Simulation summary

Calculations on LiNa2SbTe3 in P213, no. 198 with r2SCAN+rVV10 yield a magnetic moment of 0.0 Bohr magnetons per atom.